Sc2Rh4Pt2B (I4/mmm), (101) surface, 9.2 Å film
functional: DFT-r2SCAN
mean density of states in a window of roughly ±0.2 eV centred on E_F: 0.990 states/eV per atom